Au_ads on free-standing monolayer puckered SnSe was studied in dielectric-dependent range-separated hybrid r²SCAN (remark: one charge is never the lowest in HSE06 (negative U); such values missed their lab check), where its (0/+) defect level above the top of the valence band equals 1.32 eV, its (0/+) defect level below the bottom of the conduction band equals 0.88 eV, its position of the +1/0 defect transition level relative to E_vac equals -3.77 eV, its (−/0) defect level above the top of the valence band equals 1.15 eV, its (−/0) defect level below the bottom of the conduction band equals 1.04 eV and its position of the 0/-1 defect transition level relative to E_vac equals -3.93 eV. substitutional P at the Ti site 2.8 Å below the Si/Ti-terminated C54-TiSi₂(131) surface (phosphorus atom shifts off its nominal site on relaxing, crystal axes a < b < c) was studied in RPBE on rescaled rev-vdW-DF2 geometries (remark: the same calculation in rev-vdW-DF2 missed its lab check on pure metals; metastable, as a structure with a displaced host atom lies lower), where its P-on-Ti defect formation energy E_f (chemical potentials: gas-phase PH₃ − 3/2 H₂ for P, elemental solid for Ti) equals 3.46 eV and its segregation energy relative to the equivalent site 4.6 Å below the surface (negative if this site is favored) equals -0.27 eV. Within r²SCAN-D4//ωB97X-D3(BJ), the reaction of IrF₆ with HCl to form IrClF₅ and HF in the gas phase (remark: the same calculation in ωB97M-V missed its lab check on activation energies; one step's saddle wasn't found in DFT; strong spin-orbit coupling is left out) is found to have a transition-state enthalpy at 298 K (relative to the separated reactants, quartet path, step 2 of 2) of 164.2 kJ/mol. CH₃NCH₂CH on Ni/Si-terminated NiSi(111) was studied in rev-vdW-DF2 (remark: this method missed its lab check), where its formation energy relative to CH₄(g), NH₃(g) and H₂(g) equals 1.55 eV. CH₃NH(ads) → CH₂NH(ads) + H(ads) on NiAl(110) with mixed Al/Ni termination was studied in harmonic transition-state theory on r²SCAN+rVV10//rev-vdW-DF2 (remark: the same calculation in rev-vdW-DF2 missed its lab check on barriers), where its log10 of the forward rate coefficient in s⁻¹ at 200 °C equals 3.1, its log10 of the forward rate coefficient in s⁻¹ at 300 °C equals 4.7, its log10 of the forward rate coefficient in s⁻¹ at 400 °C equals 5.9 and its log10 kb (s⁻¹ per site, unit coverages) at 300 °C equals 7.0. A Ga atom (bonded to 4 O; 3.76 Å from the defect) at interstitial H (charge +1; as a hydroxyl; nearest metals Ga at 2.5 Å, Ga at 2.6 Å, Ga at 2.6 Å, Ga at 3.2 Å and Ga at 3.3 Å) in Ga₂O₃ in the amorphous state was studied in r2SCAN (remark: such values missed their lab check; a learned potential made the glass), where its C_Q(⁷¹Ga) equals -7.7 MHz and its asymmetry parameter of the nuclear quadrupole interaction equals 0.70. the gas-phase dissociative electron attachment e⁻ + SnH2F → SnH2⁻ + F was studied in B2GP-PLYP-D3(BJ)//ωB97X-D3(BJ) (remark: not checked against measurements), where its thermodynamic threshold (T = 0 K) equals 2.72 eV. A C atom (in C3H7Cl2Si; bonded to 2 H, C and Si) of reacted Si(nPr)Cl3 (split into C3H7Cl2Si (on Ti) and Cl (on Ti)) on bare TiN (100) substrate (adsorbate coverage of 0.86 per nm²) was studied in PBEsol ΔSCF on r²SCAN+rVV10 geometries (remark: not checked against measurements; other products may be lower; the hole is probably overscreened in this small cell; a charge-transfer final state, so the main line may lie higher), where its core-level C 1s binding-energy shift (relative to C bonded to 2 H, C and Si in gaseous Si(nPr)Cl3, after adding the adsorbate-free surface's work function) equals -3.26 eV. Within PBEsol, Ca-Zr co-doped wurtzite Al₀.₇₅Sc₀.₂₅N with 4.17% Ca and 4.17% Zr on the cation sites (unstressed, disorder represented by a single Al₃₂Sc₁₂Zr₂Ca₂N₄₈ quasirandom cell) (remark: not checked against measurements) is found to have an a of 3.279 Å and a cell length c of 5.007 Å. The reaction Si-H + HBr → Si-Br + H2 of one molecule with one Si-H bond in hydrogenated amorphous silicon carbonitride (a-SiCN:H, 39 at.% H, Si₃₆N₂₂C₂₈H₅₄ cell) (at one 1.49 Å bond picked for a low product, with the attacked Si bonded to 1 H and 3 N, and the leaving H to 1 Si, before the molecule comes) was studied in r²SCAN+rVV10 (remark: the glass is a bond-switching model), where its net Bader charge of the silicon atom under attack equals 2.97 e and its Bader effective charge of the departing H atom equals -0.68 e. Within LAK on r²SCAN geometries, an O atom (bonded to 1 In, 1 Ga and 1 Zn; 3.98 Å from the defect) at an O vacancy holding one H (charge -1; as H on metal; the missing O was bonded to 2 In and 1 Zn; nearest metals In at 2.0 Å, In at 2.1 Å, Zn at 2.4 Å, Ga at 2.8 Å and Ga at 2.9 Å) in amorphous InGaZnO4 (remark: such values missed their lab check; a learned potential made the glass; metals trap two of the electrons, and in HSE06 such forms are almost never as stable as charge +1) is found to have a ¹⁷O C_Q of 4.11 MHz. interstitial In in amorphous Si₃N₄ (in the +2 charge state, mean over the most stable site of each cell) was studied in r2SCAN (remark: a learned potential made the glass; the guest binds to a flaw of the glass in some cells), where its Bader partial charge of indium equals 1.22 e and its net spin magnetization equals 1 μB.